Simulation summary

Ti3ZnN (P4/mbm) | r²SCAN | density: 5.43 g/cm³ | cohesive energy: 5.05 eV/atom | states at Fermi level: 0.649 per eV per atom